1. BaAu₂SiSe₄(001) (space group I222), 12.4 Å film: TM (remark: doubtful: it includes the strain energy of another functional's geometry) surface energy 0.37 J/m2
2. DyAgSb₂(101) (space group P4/nmm), 7.9 Å film: SevenNet-0 (machine-learned potential) surface energy 0.62 J/m2
3. Ir₇Rh₂ (space group P-31m): PET-MAD-S 1.6 (machine-learned potential) shear modulus (Hill average) 181.1 GPa, Young's modulus (Hill average) 446.1 GPa, elastic constant C11 536.2 GPa, elastic constant C12 158.8 GPa, elastic constant C13 137.0 GPa, elastic constant C33 557.8 GPa
4. Ta₄Nb₄Cr₁₂CoNi₃ (space group C2/m): DFT (PBEsol) density of states within about 0.4 eV of the Fermi level 1.226 states/eV per atom, energy of mixing from TaNbCr3Co and TaNbCr3Ni in the P2/m structure -0.384 meV/atom
5. AgCu₂AsS₄ (space group I-42m), S_As× center, 40-atom cell, from the pure elements: DFT (PBEsol) formation energy 1.77 eV
6. Sc₃P₂ (space group Pnma): HSE06 hybrid DFT calculated band gap 0.00 eV
7. NiCuAl₃ (space group P3m1), Cu_Ni× center, 30-atom cell, from the pure elements: vdW-DF-C09 (remark: doubtful: it includes the strain energy of another functional's geometry) formation energy 1.28 eV
8. Ga4AlAsSb4 (space group Cm), (010) surface, 6.4 Å film: HSE06 hybrid DFT surface energy 0.58 J/m2